When the (001) BiRuO$_{4}$ surface (space group P2$_{1}$/c) (11.0 Å thick layer) is calculated with DFT-PBEsol, the average nearest-neighbor distance is 1.956 Å, the slab thickness between the outermost nuclei is 10.09 Å and the shortest interatomic contact is 1.798 Å.
When $\mathrm{V_{In}}^{×}$ (site 3 of 4) in In$_{8}$Ag$_{4}$Eu (space group C2/m) (26-atom supercell, referenced to the pure elements) is calculated with DFT-PBEsol, the ΔE$_{f}$ is 0.16 eV.
We ran DFT-HSE06 on the (110) W$_{4}$VTa$_{3}$ surface (space group P4/mmm) (11.2 Å thick layer) (remark: doubtful) and found that its density of states within about 0.2 eV of the Fermi energy is 0.692 states/eV per atom.
We ran DFT-r2SCAN on $\mathrm{V_{Ba}}^{×}$ in NiIrBaAs$_{2}$ (space group I$\bar{4}$m2) (simulation box of 25 atoms) and found that its density of states within about 0.4 eV of the Fermi energy is 0.738 states/eV per atom.
When the (100) Pt$_{4}$Rh$_{3}$Ru$_{2}$ surface (space group C2/m) (5.5 Å thick layer) is calculated with optB88-vdW, the work function Φ is 4.91 eV.
We ran optB88-vdW on $\mathrm{Sn_{Sb}}$ in A15 V$_{3}$Sb (space group Pm$\bar{3}$n) (1 of 8 replaced) and found that its density of states within about 0.4 eV of the Fermi energy is 0.997 states/eV per atom.
When P substituting for Se (site 2 of 6) in Mg3CdZn2Se6 (space group Cm) (1 in 18) is calculated with DFT-PBEsol, the total magnetic moment per cell is 0.999 μ_B and the largest local spin magnetic moment μ$_{spin}$ is 0.293 μ_B.
When Ru substituting for Ta (13-fold site) in Ta2Se (space group P4/nmm) (1 in 16) is calculated with r2SCAN+rVV10+SOC, the energy of substitution is 0.55 eV.